Calculated properties

Ni4AuS8 (F-43m), In substituting for Au, 1 in 4 | r²SCAN+rVV10 | density of states within about 0.4 eV of the Fermi level 0.547 states/eV per atom
Cu1 Ni3 Y2 (P6₃/mmc), neutral Cu on the Y site (Cu_Y), 36 atoms per supercell | DFT-r2SCAN | density of states within about 0.4 eV of the Fermi level 0.581 states/eV per atom
MnAg4Au4Cu2 (Cm) | DFT-HSE06 | density of states within about 0.4 eV of the Fermi level 0.235 states/eV per atom | spin polarisation near the Fermi level -5.08 % | largest spin moment on one atom 4.520 μB
Co1 Ni2 Pd1 Te6 (R3), substitutional Cu on the Ni site (Cu_Ni) (next to 1 Pd and 6 Te), 1 out of 6 | GAM | density of states within about 0.4 eV of the Fermi level 0.685 states/eV per atom
Mg2 Rh1 Zr1 (F-43m), substitutional Sn on the Mg site (Sn_Mg) (next to 4 Mg and 4 Zr), 1 out of 16 | DFT-HSE06 | density of states within about 0.4 eV of the Fermi level 0.645 states/eV per atom
Ca2 Mg1 Pt4 Sn3 (P-4m2), neutral Sn on the Pt site (Sn_Pt) (site 2 of 3), 30 atoms per supercell | DFT-PBEsol | density of states within about 0.4 eV of the Fermi level 0.481 states/eV per atom
rock-salt ScSe, substitutional Nb on the Sc site (Nb_Sc), 1 out of 16 | DFT-PBEsol | density of states within about 0.4 eV of the Fermi level 0.616 states/eV per atom
Ti6PdIn (Pm-3), neutral Pd vacancy, 32-atom cell | DFT-HSE06 | density of states within about 0.4 eV of the Fermi level 0.759 states/eV per atom
In1 Ni2 Sn4 Y4 (P-1), neutral interstitial In (Inᵢ), 33 atoms per supercell | AM05 | density of states within about 0.4 eV of the Fermi level 0.529 states/eV per atom
Rh1 Sc6 Te2 (P31m) | DFT-HSE06 | density of states within about 0.4 eV of the Fermi level 0.743 states/eV per atom
Ga2 O9 Sr3 Ta1 (P-3m1), substitutional Ge on the Ga site (Ge_Ga), 1 out of 4 | DFT-HSE06 | density of states within about 0.4 eV of the Fermi level 0.286 states/eV per atom
Co3 Fe6 Mn1 Ni6 (I4mm) | HSE03 | density of states within about 0.4 eV of the Fermi level 0.374 states/eV per atom | spin polarisation near the Fermi level -40.41 % | largest spin moment on one atom 3.823 μB
Hf1 Ni1 Si2 (P4/nmm), substitutional Zn on the Ni site (Zn_Ni), 1 out of 8 | DFT (LDA) | density of states within about 0.4 eV of the Fermi level 0.554 states/eV per atom
As1 C1 Nb1 Ti1 (P-6m2) | DFT-HSE06 | density of states within about 0.4 eV of the Fermi level 0.237 states/eV per atom
Al1 Co8 Ta1 Ti2 (Pmm2) | DFT-PBEsol | density of states within about 0.4 eV of the Fermi level 1.372 states/eV per atom | largest spin moment on one atom 0.278 μB
Ag1 Cu2 I4 (P-42m), substitutional Zn on the Cu site (Zn_Cu), 1 out of 8 | DFT-r2SCAN | density of states within about 0.4 eV of the Fermi level 0.694 states/eV per atom